DFT results

LAK run on ordered AlAs0.4Sb0.6 (R3m, rhombohedral) finished: calculated VBM–CBM gap = 1.19 eV
DFT-PBEsol run on Hf2InN (P63/mmc, hexagonal) finished: lowest zone-centre optic mode frequency (negative when imaginary) = 50.49 cm^-1, ab-plane electron-phonon resistivity at 300 K = 22.19 micro-ohm cm, phonon-limited resistivity along the c axis at 300 K = 25.33 micro-ohm cm, electron-phonon interaction constant lambda = 0.330, electronic MFP λe (T = 300 K) = 8.392 nm
DFT-r2SCAN run on nickel disilicide (NiSi2) (Pnnm, orthorhombic) finished: mean density of states in a window of roughly ±0.2 eV centred on EF = 0.274 states/eV per atom
PET-OMat-S (machine-learned potential) run on GaAl5N6 (P3m1, trigonal), uniaxially strained by -2% along [0001] finished: κl,avg (300 K) = 121.2 W/m-K, κL (⊥ c, 300 K) = 149.1 W/m-K, lattice thermal conductivity parallel to c (300 K) = 65.37 W/m-K, direction-averaged lattice contribution to the thermal conductivity at 300 K with every element isotopically pure = 125.2 W/m-K